r2SCAN on HSE06 geometries predicts that Sn on Ga's site next to a vacancy of Ga in InGaZnO4 [P2/m] (Ga and Zn ordered in rows, charge -1, spin 1/2, about C1 symmetry, nucleus: O with 1 Ga at 1.88 Å and 1 Zn at 1.99 Å, with the most spin) (remark: this charge is never the stable one) has a nuclear quadrupole coupling constant of ¹⁷O of -10.5 MHz and a Voronoi atomic spin population ρ of 0.669 electrons.

HSE06 hybrid DFT predicts that substitutional Mg on the As site (MgAs) in α-As2Se3 (occupying the 4e lattice site, which has 3 selenium nearest neighbours at 2.42 Å on average, with atoms exchanged with the pure elemental phases) (remark: not checked against measurements) has a defect formation energy at mid-gap of -1.49 eV, a thermodynamically stable charge state at EF = E_VBM + Eg/2 of -1 e, an energy of formation for net charge +3 with the electron chemical potential at the VBM of -2.08 eV, an energy of formation for net charge +1 with the electron chemical potential at the VBM of -1.82 eV and an energy of formation for net charge -1 with the electron chemical potential at the VBM of -0.46 eV.